Simulation summary

ClCuI [P-1] was studied in SevenNet-0 (machine-learned potential), where its formation energy per atom equals -0.43 eV per atom.

Within N12, intermetallic NbVCo2 [P4/mmm] (remark: doubtful: it includes the strain energy of another functional's geometry) is found to have a formation energy per atom of -0.13 eV per atom.

Within r2SCAN+SOC, an intermetallic VRh2Pt(1 0 0) slab [Ama2] (6.5 Å thin film) (remark: doubtful: it includes the strain energy of another functional's geometry) is found to have a specific surface energy of 2.31 J m⁻².

Within HSE06 hybrid DFT, a HI2K(1 0 0) slab [I4/mcm] (11.8 Å thin film) is found to have an ionization potential (IP) of 6.62 eV.

Within DFT-LDA, Na substituting for Fe (8-fold site) in Fe3Al2Si3 [P-1] (1 in 18) (remark: doubtful: the smearing may have much effect on the result) is found to have a net spin magnetisation per cell of 0.954 Bohr magnetons.

A Sc substitutional on Zr (ScZr) in barium zirconate (BaZrO3) [Imma] (1 of 8 replaced) was studied in r2SCAN meta-GGA (remark: doubtful), where its energy of substitution equals 2.72 eV.

Within HSE06 hybrid DFT, a neutral Sn vacancy (site 1 of 4) in Sn4GeS4Se [Cm] (30-atom cell) is found to have a calculated electronic gap between occupied and empty levels of 0.000 eV.

Within TASK, an Al6As5P(1 0 0) slab [C2] (6.0 Å thin film) is found to have an ionization potential (IP) of 5.75 eV.

Within HSE06 hybrid DFT, a Pb substitutional on Ga (PbGa) (site 2 of 2) in InGaAs2 (indium gallium arsenide) [I-42m] (12.5% Pb-doped) is found to have a calculated max. energy gap near E_F of 0.213 eV and a calculated electronic gap between occupied and empty levels of 0.000 eV. Measurements on Ga0.5In0.5As (alloy, F-43m) find a band gap of 0.72 eV (polycrystal, 300 K, direct, n = 5e16 to 2.5e18 cm-3, photoconductivity).

A neutral vacant Ta site (VTa) (site 3 of 3) in intermetallic Ta6Nb5 [C2/m] (Ta-rich environment, 33 atoms per supercell) was studied in PET-OMAD-S (machine-learned potential), where its formation energy equals 2.83 eV.

Within r2SCAN meta-GGA, Sc2AlP3 (scandium aluminum phosphide) [C222] is found to have a mean atomic volume of 24.2 Å³/atom.

Within DFT-LDA, MoNbS3Se [Cm] is found to have a density of electronic states g(E) within roughly 0.4 eV on either side of the Fermi level of 0.416 states/eV per atom and a maximum site-projected spin moment of 0.001 Bohr magnetons.